Simulation summary

Formula & System & Theory & Remark & Result \\
\hline
(2×1)-reconstructed Si(100) surface with each dimer atom capped by a single H & band of the bend of SiH bonded to three Si (2 modes per cell) at the reacting site after the step Si-H* + HfI4 → Si-HfI3* + HI, cell area 1.2 nm² & rev-vdW-DF2 & not checked against measurements; the product may have lower forms & out-of-plane IR intensity per cell 0.3 km/mol \\
α-cristobalite SiO2(101) surface with 4.9 single silanol groups per nm² & band of the antisymmetric C-H stretch of CH2 bonded to two C (one mode per cell) at the reacting site after the step O-H* + Ru(EtCp)(dmpd) → O-Ru(EtCp)* + Hdmpd (dmpd = 2,4-dimethylpentadienyl), cell area 1.6 nm² & DFT (PBEsol) & not checked against measurements; the product may have lower forms; rough, from few k-points & in-plane IR intensity per cell (x + y) 9.6 km/mol \\
β-Si3N4(0001) covered with NH2 (6.0 nm⁻²) and NH (6.0 nm⁻²) & band of the antisymmetric N-H stretch of NH2 bonded to Hf (one mode per cell) at the reacting site after the step N-HfCl3* + NH3 → N-HfCl2(NH2)* + HCl (earlier: HfCl4 binds at N-H and loses Cl as HCl), cell area 1.5 nm² & DFT (PBEsol) & not checked against measurements; the product may have lower forms; rough, from few k-points & in-plane IR intensity per cell (x + y) 0.4 km/mol \\